Simulation summary

Task: estimate the HISS result for a near-interface C dangling bond (three C–Si back bonds) in Al2O3/4H-SiC(0001) after Cl addition (1.0 Å into the 4H-SiC from its (000-1) carbon-face interface with Al2O3 (interface 2)) (remark: one site in one model; the site was built around H, so may be tight; a lower structure may be missing; includes a wider rearrangement of the stack; not checked against measurements).
Answer: dissociation energy for release of a free Cl atom, defect charge q = 0 in both initial and final states 2.44 eV and binding energy with respect to free atomic chlorine (positive when bound) for E_F at the valence band edge of 4H-SiC 2.44 eV

Q: What does HSE give for the nitrogen-vacancy–chlorine complex near the interface of SiO2-capped GaN(1-100) (d_int = 0.5 Å (in GaN, from interface #1)) (remark: one site in one model; includes a wider rearrangement of the stack; its depth differs with its charge; not checked against measurements)?
A: The dissociation energy for release of a free Cl atom, defect charge q = +1 in both initial and final states is 1.35 eV and the BE w.r.t. free Cl atom (positive = bound, E_F at GaN CB edge) is 2.64 eV.

Task: estimate the HSE result for a Si dangling bond with O_3 back-bonding and an added Cl, near the SiO2-on-Si(001) interface of model 2 (at a depth of 2.6 Å in amorphous SiO2 from interface 1) (remark: one site in one model; the site was built around H, so may be tight; a lower structure may be missing; not checked against measurements).
Answer: dissociation energy for release of a free Cl atom, defect charge q = 0 in both initial and final states 4.49 eV, chlorine binding energy referenced to the free atom for a Fermi level in the middle of the silicon band gap (positive when bound) 4.49 eV and Cl binding energy with respect to the isolated atom, Fermi energy at the conduction-band edge of Si (positive if binding is favourable) 4.49 eV

Task: estimate the r²SCAN result for an As vacancy with added Cl near the interface of Al2O3 on As-terminated In0.5Ga0.5As(001) (1.1 Å into the In0.5Ga0.5As from interface 1, the upper As-terminated (001) face of In0.5Ga0.5As against Al2O3) (remark: one site in one model; includes a wider rearrangement of the stack; its depth differs with its charge; not checked against measurements).
Answer: dissociation energy for release of a free Cl atom, defect charge q = 0 in both initial and final states 3.98 eV

Q: What does HISS give for a threefold-coordinated Ge defect (bonded to three Ge) to which Cl is added, near the interface of HfO2 on (001)-oriented Ge (d = 0.4 Å into Ge, interface 1: upper Ge(001)/HfO2) (remark: one site in one model; the site was built around H, so may be tight; a lower structure may be missing; not checked against measurements)?
A: The dissociation energy for release of a free Cl atom, defect charge q = 0 in both initial and final states is 1.95 eV, the binding energy relative to an isolated Cl atom with the Fermi level at the Ge valence band maximum (positive = bound) is 1.95 eV, the chlorine binding energy referenced to the free atom for a Fermi level in the middle of the germanium band gap (positive when bound) is 1.84 eV and the Cl binding energy with respect to the isolated atom, Fermi energy at the conduction-band edge of Ge (positive if binding is favourable) is 1.37 eV.